{"formula": "gaseous Hf(MeCp)", "case": "name: (methylcyclopentadienyl)hafnium", "xc": "binary-encounter-Bethe (BEB) theory on Hartree-Fock orbitals with an ωB97M-V threshold", "remark": "not checked against measurements; its ionization threshold is unsure; Hartree-Fock's electronic state may differ from DFT's", "total cross section for ionization by electron impact at 8 eV [Å²]": 1.42, "total cross section for ionization by electron impact at 10 eV [Å²]": 3.04, "total cross section for ionization by electron impact at 12 eV [Å²]": 4.81, "total cross section for ionization by electron impact at 15 eV [Å²]": 6.93, "total cross section for ionization by electron impact at 20 eV [Å²]": 10.6, "total cross section for ionization by electron impact at 30 eV [Å²]": 15.5}
{"formula": "first intermediate in the aqueous cleavage of the Si-Si bond of Si(OH)3-SiH3 (a cluster model of silicon) by OH⁻", "case": "3 further explicit waters, etchant at 1 mol/L, associative path; at this point: adduct", "xc": "B3LYP-D4/C-PCM", "r(Si–Si_leaving) [Å]": 2.371}
{"formula": "H-terminated Ge(100)-(2×1) (one H per dimer atom)", "case": "etch step (*Ge)GeF3 + H2O(g) → *GeH + GeF3(OH)(g) (H2O breaking the last Ge-Ge back bond; once the site has reacted with 2 HF), in-plane cell area of 1.28 nm²", "xc": "HSE06-D3(BJ)//r2SCAN+rVV10", "remark": "not checked against measurements; may include the relief of strain in an etched pit", "energy of reaction for infinitely separated reactants and products [eV]": 0.65, "reaction energy from separated reactants to adsorbed products [eV]": 0.19, "energy required to desorb the volatile reaction product [eV]": 0.47}
{"formula": "alpha-titanium", "case": "Mo_Ti defect", "xc": "r²SCAN", "remark": "the same calculation in PBEsol missed its lab check", "Ω_rel [Å3]": -2.2, "strain derivative of the formation energy under tensile biaxial strain in the (001) plane [meV/%]": 12, "dE_f/dε for uniaxial stress ∥ [100] (ε > 0 in tension, min. over orientations) [meV/%]": -49, "highest slope of formation energy vs. tensile strain among defect orientations, uniaxial stress along [100] [meV/%]": 30}
{"formula": "otherwise H-passivated Si(110) surface", "case": "reaction SiH2Cl* → SiH* + HCl(g) (elimination from an adsorbed fragment; the group's Cl leaves with one of its own H atoms) at two bonded surface atoms (Ge-SiH2Cl and Ge-H), surface supercell of 1.25 nm²", "xc": "r2SCAN+rVV10", "remark": "not checked against measurements", "reaction barrier [eV]": 2.74, "reverse barrier from the adsorbed products [eV]": 0.04, "overall reaction barrier, maximum energy rise from any state to a subsequent state, including product desorption [eV]": 2.98}
{"formula": "one Zn atom on a defect-free, freestanding hexagonal SiO₂ bilayer", "case": "relaxed adsorbed position, 84 atoms per periodic cell of the sheet", "xc": "r2SCAN+rVV10", "E_HOMO − E_vac (atom side) [eV]": -6.09, "LUMO energy referenced to vacuum at the atom-bearing face [eV]": -2.39}
{"formula": "NF₃/hydroxylated bixbyite Y₂O₃(111), bridging OH density 3.1 nm⁻²", "case": "0.52 intact molecules per nm²", "xc": "ωB97M-V//r2SCAN+rVV10", "remark": "not checked against measurements; at best metastable, as a reacted form is lower in r2SCAN+rVV10", "adsorption energy, negative when adsorption is favourable [eV]": -0.41}
{"formula": "H-terminated Si(100)-(2×1) (one H per dimer atom)", "case": "band of the rock of CH3 bonded to Si (mixed with the antisymmetric Si-C stretch of CH3 bonded to Si; the 3rd highest in wavenumber of 3 such; 3 modes per cell) at the reacting site after the step Si-H* + SiMe3(NMe2) → Si-SiMe3* + HNMe2, simulation cell of 1.2 nm²", "xc": "rev-vdW-DF2", "remark": "not checked against measurements; the product may have lower forms", "absolute IR intensity A per cell (E-field perpendicular to the surface) [km/mol]": 1.1}
{"formula": "bare Ru(0001)", "case": "reaction triazole → C2H2N3* + H* (by N-H scission; triazole = 1,2,4-triazole), 1.01 nm² cell", "xc": "rev-vdW-DF2//r2SCAN+rVV10", "remark": "not checked against measurements", "energy change of reaction from isolated reactants to adsorbed products [eV]": -2.17}
{"formula": "bare NiSi(010), in the setting Pnma, whose b is the shortest axis", "case": "O atom (bonded to C) of intact adsorbed CO2, coverage 0.89 per nm²", "xc": "r2SCAN on r2SCAN+rVV10 geometries", "remark": "the thin slab distorts; the surface is metastable, as it has a lower form", "ground-state q_Bader(O) [e]": -1.15, "Bader charge on core-ionised O, counting the hole's positive charge [e]": -0.72, "number of electrons gained by the adsorbate on core-hole formation from Bader analysis, which overestimates the charge transfer": 0.68}
{"formula": "ZrO₂ (polar orthorhombic Pca2₁) doped with Y on 6.25% of the cation sublattice and charge-balanced by vacancies on 1.56% of O sites", "case": "one Zr₃₀Y₂O₆₃ quasi-random supercell as a single-domain (001) film, equibiaxial strain of +2%, Voigt axes set with 1 on the long axis and 3 on the polarization vector counted from the fluorite structure", "xc": "r2SCAN+rVV10", "remark": "not checked against measurements", "elastic tensor component C44 [GPa]": 76, "elastic tensor component C55 [GPa]": 59, "elastic tensor component C66 [GPa]": 90}
{"formula": "CCHCHCCHCC(ads) → CCHCHC(ads) + CHCC(ads) on Mo(110)", "xc": "optB88-vdW//rev-vdW-DF2", "remark": "the same calculation in rev-vdW-DF2 missed its lab check", "activation energy from the adsorbed reactant [eV]": 1.17}